| formula | functional | remark | top optical phonon [cm-1] |
|---|---|---|---|
| L21 GaCo$_2$Ta | PET-OMat-S (machine-learned potential) | without LO-TO splitting | 207 |